CoSi$_2$(111) without adsorbates, its outer trilayer consisting of one Co plane between two Si planes, surface Co atom (bonded to 7 Si; 0.7 Å below the surface's top heavy atom; one of 9 alike) | r²SCAN ΔSCF on r²SCAN+rVV10 geometries (remark: its lab check passed, but had no case like this) | Co 2p3/2 binding energy shift relative to the substrate peak: -0.30 eV | Co 2p3/2 XPS shift due to initial-state effects, measured from the substrate's own peak: -0.14 eV | screening component of the substrate-referenced cobalt 2p3/2 binding-energy shift: -0.16 eV
bare Co(0001) surface, surface Co atom (bonded to 9 Co, and to N of the adsorbate; 0.2 Å above the adsorbate-free surface's top heavy atom) beside the adsorbed product of the step aniline → NHPh* + H* (aniline dissociates at a bond to H), surface concentration Γ = 1.19 nm⁻² | RPBE ΔSCF on r²SCAN+rVV10 geometries (remark: its lab check passed, but had no case like this; the product may have lower forms; about the mean of a spin-split line) | Co 2p3/2 binding energy shift relative to the substrate peak: -0.08 eV